Calculated properties

indium antimonate (P2/c), no spin; r2SCAN meta-GGA; calculated lowest direct bandgap: 1.96 eV
ordered Mg₀.₈Cd₀.₂Te (P3m1); HSE06 hybrid DFT; calculated lowest direct bandgap: 2.49 eV; calculated band-gap energy (incl. SOC): 2.20 eV
cesium hexafluorostannate (P3̄m1); HSE06 hybrid DFT; calculated lowest direct bandgap: 8.01 eV; ρ_calc: 4.55 g/cm³; E_hull (compound itself excluded from the hull): -57 meV/atom
Sc₆OsO₁₂ (R3̄); r2SCAN meta-GGA; calculated lowest direct bandgap: 0.22 eV
ilmenite-type zinc metatitanate; HSE06+D3; calculated lowest direct bandgap: 4.91 eV; ρ_calc: 5.32 g/cm³; E_hull (compound itself excluded from the hull): -4 meV/atom; vs observed: band gap = 3.1 eV, density = 5.12 g/cm³ (298 K)
tilasite (CaMg(AsO₄)F); r2SCAN meta-GGA; calculated lowest direct bandgap: 5.11 eV
GeSeS (P2₁/c); r2SCANh; calculated lowest direct bandgap: 3.07 eV; calculated band-gap energy (incl. SOC): 2.85 eV; ρ_calc: 3.70 g/cm³; E_hull (compound itself excluded from the hull): 10 meV/atom; vs observed: GeSeS (β): density = 3.6 g/cm³ (after shock compression)
wurtzite-derived Zn₂PN₃; HSEsol; calculated lowest direct bandgap: 5.08 eV; ρ_calc: 5.51 g/cm³; E_hull (compound itself excluded from the hull): -211 meV/atom
Rh₂TeO₆ (Pnnm); r2SCANh; calculated lowest direct bandgap: 1.58 eV; ρ_calc: 7.41 g/cm³; E_hull (compound itself excluded from the hull): -62 meV/atom
CaFe2O4-type CaCo₂O₄; r2SCAN meta-GGA; calculated lowest direct bandgap: 1.29 eV
Y₄MnTe₇ (Cm); HSE06 hybrid DFT; calculated lowest direct bandgap: 0.81 eV
In₂SiTe (I4̄2d); HSE06 hybrid DFT; calculated lowest direct bandgap: 1.10 eV